Q: What does DFT (PBEsol) give for PbZrO₃ [P4mm, #99]?
A: The electron effective mass m* is 0.33 m_e.

Q: What does DFT (r2SCAN) give for MgPb4Zn2Te7 [Imm2]?
A: The electron effective mass m* is 1.11 m_e.

Q: What does DFT (r2SCAN) give for BaSrTiS₄ [P2₁/m, #11]?
A: The electron effective mass m* is 1.29 m_e.

Q: What does optPBE-vdW give for ZnInPTe [R3m, #160] (remark: doubtful: the gap is so narrow that the bands may be inverted)?
A: The electron effective mass m* is 0.03 m_e.

Task: estimate the DFT (PBEsol) result for ordered CuAl₀.₅Ga₀.₅S₀.₅Se₁.₅ [P1, #1].
Answer: electron effective mass m* 0.10 m_e

Task: estimate the PBEsol+D3 result for AgGaClBr3 [P1].
Answer: electron effective mass m* 0.40 m_e

Task: estimate the optB88-vdW result for C₇H₅Br₂NO₂ [P1̄, #2] (-3% [001] uniaxial strain, lateral dimensions fixed) (remark: doubtful).
Answer: electron effective mass m* 5.55 m_e

Q: What does DFT (r2SCAN) give for Pb₂SnHf₃O₉ [P4/mmm, #123] (remark: doubtful)?
A: The electron effective mass m* is 0.28 m_e.

Q: What does PBEsol+D3(BJ) give for LiCd₂GaS₄ [I4̄, #82] ((001) plane strained biaxially by +4.5%, remaining dimensions unchanged)?
A: The electron effective mass m* is 0.20 m_e.

Task: estimate the DFT (LDA) result for MgPb₃S₄ [C2/m, #12] (biaxial ε_∥ = +1%, (001) plane).
Answer: electron effective mass m* 0.25 m_e

Q: What does TASK give for rocksalt AlN (uniaxial strain ε = +0.75% along [001])?
A: The electron effective mass m* is 0.33 m_e.

Q: What does DFT (r2SCAN) give for cubic Pb2ScTaO6 [Fm-3m]?
A: The electron effective mass m* is 0.29 m_e.

Q: What does rev-vdW-DF2 give for In5GaSe6 [Cm] (-1% biaxial strain in the (001) plane)?
A: The electron effective mass m* is 0.07 m_e.

Q: What does mBJ give for ordered Si₀.₂Ge₀.₈ [R3̄m, #166] (pressurized to 3 GPa)?
A: The electron effective mass m* is 0.29 m_e.

Task: estimate the r2SCAN+D4 result for C7H6N4O [P-1] (remark: doubtful).
Answer: electron effective mass m* 5.59 m_e

Task: estimate the MS0 result for Cd₃SiS₂F₆ [P3̄m1, #164].
Answer: electron effective mass m* 0.45 m_e

Q: What does SCAN give for Sc2S2Se [R-3m]?
A: The electron effective mass m* is 0.82 m_e.

Q: What does DFT (r2SCAN) give for Mg₃Be₂Se₄Te [R3m, #160]?
A: The electron effective mass m* is 0.22 m_e.

Q: What does DFT (PBEsol) give for BeMgHgSe₃ [Cm, #8]?
A: The electron effective mass m* is 0.14 m_e.

Task: estimate the r2SCAN+D3(BJ) result for C₈H₆Te₂ [P2₁/c, #14] (pressurized to 0.5 GPa) (remark: doubtful).
Answer: electron effective mass m* 1.79 m_e

Q: What does mBJ give for AcCd₂BiO₆ [R3, #146] (biaxial ε_∥ = -1.2%, (0001) plane)?
A: The electron effective mass m* is 0.44 m_e.

Q: What does hybrid DFT (HSE06) give for ordered LiSn₀.₅Ge₀.₅S₂ [Cm, #8] ((100) plane strained biaxially by -1.5%, remaining dimensions unchanged)?
A: The electron effective mass m* is 0.44 m_e.

Q: What does DFT (r2SCAN) give for ordered Pb₂ZnS₁.₅Se₁.₅ [C2/m, #12]?
A: The electron effective mass m* is 0.26 m_e.

Task: estimate the DFT (PBEsol) result for La4PdO8 [Cmmm].
Answer: electron effective mass m* 1.56 m_e